r2SCAN+rVV10 run on CaLuAgTe₃ [No. 62] finished: B0 = 44 GPa
DFT (r2SCAN) run on Mn₃Pd [No. 194] finished: B0 = 103 GPa
r2SCAN+U run on Cu₈Cd₂Fe₄Sc₂Sb₂O₂₁ [No. 1] finished: B0 = 153 GPa
DFT (r2SCAN) run on Pr₃Lu₃CrSbTe [No. 58], (010) surface finished: surface energy per unit area = 0.80 J/m^2
hybrid DFT (HSE06) run on NaLaRe₂O₆ [No. 26] finished: largest site-resolved magnetic moment = 1.21 Bohr magnetons, saturation magnetization = 0.00 T, E(lowest non-FM order) − E(FM) = -364 meV per magnetic atom
DFT (r2SCAN) run on LiAgF4 [C2/c] finished: density ρ = 4.41 g/cm^3, signed distance to the hull of all other phases (positive above) = -47 meV atom⁻¹, cohesive energy per atom = 3.20 eV/atom
DFT (r2SCAN) run on LaHfNbO₅ [No. 55] finished: density ρ = 7.43 g/cm^3, signed distance to the hull of all other phases (positive above) = 155 meV atom⁻¹, cohesive energy per atom = 7.20 eV/atom
DFT (r2SCAN) run on Mg₂ZnO₃ [No. 71] finished: enthalpy of formation = -2.50 eV/atom
AFQMC on cohesion (against r2SCAN) run on Ge₂B₂O₇ [No. 5] finished: AFQMC correction to the cohesive energy = -0.02 eV/atom
DFT (r2SCAN) run on TiIn2C [C2] finished: magnetization M = 0.00 μ_B/atom
DFT (r2SCAN) run on BaY₂SnSe₆ [No. 11] finished: density ρ = 5.36 g/cm^3, signed distance to the hull of all other phases (positive above) = 62 meV atom⁻¹, cohesive energy per atom = 4.56 eV/atom
DFT (r2SCAN) run on Cu₂ThO₄ [No. 88] finished: enthalpy of formation = -2.16 eV/atom
r2SCAN+rVV10 run on Mg₂(SO₄)S [No. 17] finished: V/N = 13.9 Å3/atom
G0W0 with the Bethe-Salpeter equation (from r2SCAN) run on SrHgSb₂O₇ [No. 74] (remark: estimated for the indirect exciton, with the direct one at 2.72 eV) finished: theoretical optical band gap (G0W0-BSE) = 2.10 eV
r2SCAN+rVV10 run on Ti₂VTeSe₄ [No. 2] finished: density ρ = 5.68 g/cm^3, signed distance to the hull of all other phases (positive above) = 28 meV atom⁻¹, cohesive energy per atom = 4.66 eV/atom, DOS at EF = 0.51 per eV per atom
DFT (r2SCAN) run on hollandite TiO₂ finished: G = 42 GPa, Young's modulus of elasticity = 111 GPa; vs observed: TiO2 (phase not stated): shear modulus 113.54 GPa (single crystal, 298 K); TiO2 (rutile, P42/mnm): Young's modulus 283 GPa (ceramic)
DFT (r2SCAN) run on Li₂Pd₅Te [No. 139] finished: B0 = 122 GPa
r2SCAN+U run on Ni2HfO4 [P1] finished: theoretical smallest valence-to-conduction band separation at the same k-point = 3.50 eV
DFT (r2SCAN) run on BC8N [Cc] finished: enthalpy of formation = -0.22 eV/atom
DFT (PBEsol) run on Ti₂VRu₆SnGe₂ [No. 139] (remark: the magnetic order is undecided) finished: magnetization M = 0.00 μ_B/atom
hybrid DFT (HSE06) run on C₃HBN [No. 164] finished: theoretical E_gap = 0.06 eV
r2SCAN+rVV10 run on Cu5BO3Se [P1] finished: magnetization M = 0.00 μ_B/atom
r2SCAN+rVV10 run on Ti₄Te₅ [No. 15] (remark: the magnetic order is undecided) finished: magnetization M = 0.24 μ_B/atom
DFT (r2SCAN) run on SrZr(BO₃)₂ [No. 148] finished: clamped-ion permittivity ε∞ computed with the r2SCAN functional = 3.21